Q: What does DFT-r2SCAN give for a Ge dangling bond (backed by three Ge) near the interface of GeO2 on Ge(001) (1.5 Å into the Ge from interface 2, total charge 0, reaction: Ge• + HF → Ge-F + H) (remark: one path at one site in one model; not checked against measurements)?
A: The reaction energy from separated reactants to separated products is 1.29 eV.

Q: What does DFT-HSE06 give for a Si dangling bond (backed by two Ge and one O) near the interface of HfO2/SiO2 on Si0.75Ge0.25(001) strained to Si (0.4 Å into the Si0.75Ge0.25 from interface 4, the lower (001) face of Si0.75Ge0.25 against SiO2, total charge 0, reaction: Si-H + HCl → Si-Cl + H2) (remark: one path at one site in one model; not checked against measurements)?
A: The reaction energy from separated reactants to separated products is -0.69 eV.

Task: estimate the DFT-HSE06 result for a Ga dangling bond with two As and one O back-bond near the Al$_2$O$_3$/cation-terminated In$_{0.5}$Ga$_{0.5}$As(001) interface (0.5 Å into the In0.5Ga0.5As from interface 2, the lower cation-terminated (001) face of In0.5Ga0.5As against Al2O3, total charge 0, reaction: Ga• + HCl → Ga-Cl + H) (remark: one path at one site in one model; the dangling bond's spin starts on another atom; not checked against measurements).
Answer: reaction energy from separated reactants to separated products 0.70 eV